First-principles data

Task: estimate the r2SCAN result for Co3Si (No. 194).
Answer: bulk modulus B0 217 GPa

Q: What does r2SCAN give for Li4Ba4ScB30 (P4/m)?
A: The bulk modulus B0 is 150 GPa.

Q: What does r2SCAN+U+rVV10 give for Fe4SiCl12F4 (F-43m)?
A: The bulk modulus B0 is 36 GPa.

Task: estimate the r2SCAN result for Mn3Pd (No. 223).
Answer: bulk modulus B0 106 GPa

Q: What does r2SCAN+rVV10 give for AsTe3 (No. 230)?
A: The bulk modulus B0 is 64 GPa.

Q: What does r2SCAN give for Mg3Nb6O11 (P-3m1)?
A: The bulk modulus B0 is 197 GPa.

Q: What does r2SCAN give for Rh5Ge3 (No. 55)?
A: The bulk modulus B0 is 183 GPa.

Q: What does r2SCAN+U give for FeP3O9 (No. 9)?
A: The bulk modulus B0 is 57 GPa.

Q: What does r2SCAN give for LiLa3Rh8 (R3m)?
A: The bulk modulus B0 is 140 GPa.

Task: estimate the r2SCAN result for PbBi2MgO8 (No. 2).
Answer: bulk modulus B0 135 GPa

Task: estimate the r2SCAN result for B5C2 (No. 15).
Answer: bulk modulus B0 266 GPa

Q: What does r2SCAN give for BeAlAsTe (No. 160)?
A: The bulk modulus B0 is 67 GPa.

Q: What does r2SCAN+U give for AlMo5O9 (No. 13)?
A: The bulk modulus B0 is 205 GPa.

Task: estimate the r2SCAN result for Mn4Si2B (I4/mmm).
Answer: bulk modulus B0 96 GPa

Task: estimate the r2SCAN result for Hf9Zn7 (No. 221).
Answer: bulk modulus B0 117 GPa

Task: estimate the r2SCAN result for Nb3Fe8Zn (P3m1).
Answer: bulk modulus B0 158 GPa